RPBE on rescaled r2SCAN geometries gives a free-standing 0.21 nm thick (110) film of RuAl (Pm-3m) (1 atomic layer) a maximum atomic magnetic moment of 1.36 μB, a minimum local magnetic moment (negative if antiparallel to the largest) of -0.03 μB and a sum of local magnetic moments per 2-atom cell of 1.33 μB.